Simulation summary

formula  space group  system  method  remark  surface energy [J/m2]
HfZr4Ge3(1 1 0) surface  I4/mcm  -  r2SCAN meta-GGA  -  1.8
Zn4ScTe6(2 0 1) surface  C2/m  -  r²SCAN+rVV10  -  0.4
anti-Ruddlesden-Popper Sr4P2O  I4/mmm  (110) surface  r²SCAN+rVV10  may be polar  1.3
Cu3Mg2SbO6(0 1 0) surface  C2/m  -  r2SCAN meta-GGA  -  0.9
BaTiN2  Pbca  (102) surface  r2SCAN meta-GGA  -  1.2
TaNiPt(0 0 1) surface  I4mm  spin-restricted  r2SCAN meta-GGA  -  2.6
CsAuTe(0001) surface  R-3  -  r²SCAN+rVV10  -  0.2
Hf2W3Ru(01-12) surface  R-3m  -  r2SCAN meta-GGA  -  3.1
Nb2Fe2CoSi(0 1 0) surface  Cmcm  -  r2SCAN meta-GGA  -  2.8
Cd3SnTe5(1 0 1) surface  P1  -  r²SCAN+rVV10  may be polar  0.5
Sc4Ti4WRu6Ir(1 0 0) surface  Fm-3m  -  DFT (PBEsol)  -  2.5
NdTm3S6(1 0 -3) surface  P21/m  -  r2SCAN meta-GGA  -  0.8
La3Y2Al3O12(1 0 0) surface  Ia-3d  -  DFT (PBEsol)  may be polar  1.5
CuSe2O5  C2/c  (100) surface  r²SCAN+U+rVV10  -  0.2
In2Zr6P3S6(0001) surface  R-3  -  r2SCAN meta-GGA  -  0.1
Ni6IrZn3Ga2  P1  (001) surface, no spin  r2SCAN meta-GGA  -  1.6